DFT results

clean W(100) surface, one impact of a neutral 15 eV He atom, θ = 0° from the surface normal, impact parameter b = 0.55 Å (W, top layer) and 1.49 Å (W, depth 1.5 Å), T_slab = 0 K, depth = 0 at the topmost host atom, negative above by r2SCAN molecular dynamics (remark: one trajectory, not a mean) => Ek(projectile) at t = 0.5 fs 14.97 eV, Ek(projectile) at t = 2.9 fs 14.91 eV, Ek(projectile) at t = 5.3 fs 14.75 eV, Ek(projectile) at t = 7.8 fs 13.71 eV, Ek(projectile) at t = 11 fs 2.98 eV, Ek(projectile) at t = 11.5 fs 4.32 eV
clean Pt(111) surface, one impact of a neutral 6.8 eV Xe atom, angle to normal: 45°, impact parameters: 0.89 Å and 1.11 Å (two top-layer Pt atoms), slab temperature: 0 K, depth origin: topmost host atom, positive downward by r2SCAN molecular dynamics (remark: one trajectory, not a mean) => Ek(projectile) at t = 1.3 fs 6.86 eV, Ek(projectile) at t = 24 fs 6.90 eV, Ek(projectile) at t = 44.4 fs 6.92 eV, Ek(projectile) at t = 64.8 fs 6.80 eV, Ek(projectile) at t = 85.6 fs 6.35 eV, Ek(projectile) at t = 107.9 fs 4.39 eV
bare (100) face of Si with tilted dimers in p(2×2) periodicity, one impact of a neutral 50 eV Ar atom, incidence: normal, aim offset: 0.1 Å from the highest Si, impact parameters: 0.10 Å (Si, top) and 1.82 Å (Si, 1.4 Å below top), slab: 0 K, depth origin: highest host atom (negative = above) by r2SCAN molecular dynamics (remark: one trajectory, not a mean) => Ek(projectile) at t = 33.1 fs 1.27 eV, Ek(projectile) at t = 65.4 fs 0.54 eV, Ek(projectile) at t = 148.3 fs 0.35 eV, Ek(projectile) at t = 226.3 fs 0.78 eV, Ek(projectile) at t = 283.3 fs 1.15 eV, Ek(projectile) at t = 337.3 fs 1.18 eV
(0001)-oriented graphite, one impact of a neutral 48 eV Ar atom, θi = 0° from the normal, aim point 0.1 Å off the center of the widest top-layer gap, impact parameter b = 1.32 Å (top C) and 1.36 Å (top C), T_slab = 0 K, depth = 0 at the topmost host atom, positive downward by r2SCAN molecular dynamics (remark: one trajectory, not a mean) => Ek(projectile) at t = 57 fs 1.10 eV, Ek(projectile) at t = 74.9 fs 4.70 eV, Ek(projectile) at t = 86.1 fs 6.57 eV, Ek(projectile) at t = 96.7 fs 7.23 eV, Ek(projectile) at t = 107.6 fs 7.33 eV
pristine (-111) facet of m-HfO2, one impact of a neutral 35 eV Ar atom, incident along the normal, aimed at a point 0.1 Å from the highest Hf atom, on a line that passes 1.69 Å from O at the top and 0.10 Å from Hf 0.9 Å below the top, slab at 0 K, depths below the host's highest atom, negative above it by r2SCAN molecular dynamics (remark: one trajectory, not a mean) => Ek(projectile) at t = 1 fs 35.02 eV, Ek(projectile) at t = 6 fs 35.04 eV, Ek(projectile) at t = 11 fs 34.95 eV, Ek(projectile) at t = 16 fs 34.00 eV, Ek(projectile) at t = 21.2 fs 26.25 eV, Ek(projectile) at t = 26.2 fs 2.29 eV
rearranged form of amorphous Si3N4 with NH2 and NH, one impact of a neutral 25 eV Ar atom, incident along the normal, on a line that passes 1.32 Å from N 3.1 Å below the top and 1.86 Å from N 2.8 Å below the top, slab at 0 K, depths below the host's highest atom, negative above it by r2SCAN molecular dynamics (remark: one trajectory, not a mean; a learned potential made the glass) => Ek(projectile) at t = 35.3 fs 5.04 eV, Ek(projectile) at t = 53.1 fs 2.76 eV, Ek(projectile) at t = 82.7 fs 3.85 eV, Ek(projectile) at t = 112.5 fs 3.45 eV, Ek(projectile) at t = 143.8 fs 3.39 eV, Ek(projectile) at t = 175 fs 3.49 eV
rearranged form of amorphous SiO2 with F, one impact of a neutral 25 eV Ar atom, incident along the normal, aimed at a point 0.1 Å from the middle of the widest gap between the top atoms, on a line that passes 1.84 Å from F 0.5 Å below the top and 1.56 Å from O 1.2 Å below the top, slab at 0 K, depths below the host's highest atom, negative above it by r2SCAN molecular dynamics (remark: the total energy wasn't well conserved; one trajectory, not a mean; a learned potential made the glass) => Ek(projectile) at t = 39.8 fs 17.54 eV, Ek(projectile) at t = 47 fs 14.98 eV, Ek(projectile) at t = 55.6 fs 6.56 eV, Ek(projectile) at t = 118 fs 0.63 eV, Ek(projectile) at t = 224.2 fs 0.68 eV, Ek(projectile) at t = 335.9 fs 0.55 eV